DFT results

Calculations on the point defect V_Ga^{×} in In2GaAlN4 (I-42m) (cell size N_atoms = 32) with PBE yield a net spin magnetization integrated over the cell of 1 μB and a highest spin moment of any atom of 0.182 μB.
Calculations on the (11-20) surface of Al3PAs2 (P3m1) (d_slab = 8.0 Å) with PBE yield an electron affinity of 4.25 eV.
With PBE, we obtain for the (110) surface of MnZnPd2 (Pmmm) (d_slab = 4.5 Å) a vacuum work function of 4.46 eV.
With PET-OMat-S (machine-learned potential), we obtain for the (001) surface of Ti2CN (Pmmn) (d_slab = 12.0 Å) a surface energy σ of 3.58 J/m2.
With PBE, we obtain for BaCd2CTe (P3m1) (remark: without LO-TO splitting) a highest optical phonon frequency at Γ of 389 cm-1.
Calculations on a freestanding sheet of beta-gallium selenide (thickness of 2 layers) with PBE+D3(BJ) yield an average nearest-neighbor distance ⟨d_NN⟩ of 2.459 Å, a thickness between the outermost atoms of 12.79 Å and an average spacing between adjacent layers of 7.981 Å.
Calculations on a freestanding sheet of CdBiO2Cl (P21/m) (thickness of 2 layers) with LDA yield an energy of cleavage of 0.86 J/m2.
Calculations on TiVO4 (P21/m) with PBE yield a net spin moment of 0.17 μB per atom.
Calculations on Hf2Si3C5 (P3m1) with mBJ yield a computed largest energy gap near the Fermi level of 1.887 eV and a computed E_LUMO − E_HOMO of 1.887 eV.
Calculations on a neutral S-on-Ga antisite in beta-GaS (P63/mmc) (32-atom cell) with PBE+D3 yield a net spin magnetization integrated over the cell of 1 μB and a highest spin moment of any atom of 0.279 μB.
Calculations on the (010) surface of In2Ga2AlAs5 (Cm) (d_slab = 6.2 Å) with PBEsol yield a surface energy σ of 0.68 J/m2.
With HSEsol, we obtain for cerium monotelluride (Fm-3m) a computed band-gap energy of 0.00 eV.